Computed values

Crystal & Symmetry & Theory & Bulk modulus [GPa] \\
\hline
tetragonal TaNiSr$_{2}$O$_{6}$ & I4/m & r2SCAN meta-GGA & 168 \\